{"formula": "NaTeAsO5", "sg": "P-1", "xc": "DFT-r2SCAN", "electron effective mass [m_0]": 1.06}
{"formula": "Tl2MnBr2Cl4", "sg": "I4/mmm", "xc": "PBEsol+DMFT", "calculated bandgap [eV]": 1.04}
{"formula": "Ge2Si2C", "sg": "Imm2", "case": "(100) face, d_slab = 7.1 Å", "xc": "DFT-PBEsol", "remark": "doubtful: the cells may differ in a second way, such as a distortion that only some of them made, so their differences needn't come from the stated change", "work function φ [eV]": 4.42}
{"formula": "wurtz-stannite Ag2CdSnS4", "case": "silver-site lithium (LiAg), substituted fraction x = 1/8", "xc": "evGW@r²SCAN", "calculated largest eigenvalue gap in the neighborhood of the Fermi level [eV]": 1.396, "calculated E_LUMO − E_HOMO [eV]": 1.396}
{"formula": "Ga2S2Te", "sg": "I41md", "case": "tellurium-site arsenic (AsTe), substituted fraction x = 1/6", "xc": "DFT (LDA)", "remark": "doubtful: it includes the strain energy of another functional's geometry", "energy of substitution [eV]": 1.46}
{"formula": "LaYRuPd", "sg": "F-43m", "case": "(110) surface, 7.4 Å film", "xc": "vdW-DF3-opt1", "average DOS within approximately ±0.2 eV of the Fermi level [states/eV per atom]": 0.639}
{"formula": "CoNi2Cu5", "sg": "R3m", "xc": "r²SCAN+rVV10", "remark": "doubtful: it includes the strain energy of another functional's geometry", "E_form [eV atom⁻¹]": 0.03}
{"formula": "ZrCuGa", "sg": "Pnma", "case": "(010) face, d_slab = 6.2 Å", "xc": "r²SCAN+rVV10", "surface energy γ [J m-2]": 2.18}
{"formula": "SrTiF5", "sg": "C2/c", "case": "neutral Ti vacancy, 28-atom cell", "xc": "r²SCAN+rVV10", "calculated largest eigenvalue gap in the neighborhood of the Fermi level [eV]": 2.710, "calculated E_LUMO − E_HOMO [eV]": 2.710}
{"formula": "CaPt3P", "sg": "I4mm", "case": "(100) face, d_slab = 4.0 Å", "xc": "DFT-r2SCAN", "work function φ [eV]": 3.78}
{"formula": "TiPdNi4", "sg": "F-43m", "case": "palladium-site iron (FePd), substituted fraction x = 1/4", "xc": "HSE12s", "remark": "doubtful: the cell isn't fully relaxed", "average DOS within approximately ±0.4 eV of the Fermi level [states/eV per atom]": 0.450, "spin polarization near EF [%]": -29.24, "net spin magnetic moment per cell [μB]": 11.13, "maximum local spin moment [μB]": 3.810}
{"formula": "CsReF6", "sg": "R-3", "case": "fluorine-site bromine (BrF), substituted fraction x = 1/18", "xc": "DFT-PBEsol", "cell length a [Å]": 8.195, "lattice parameter c [Å]": 8.284, "⟨dNN⟩ at the dopant site [Å]": 2.431, "change in average atomic volume [%]": 7.467}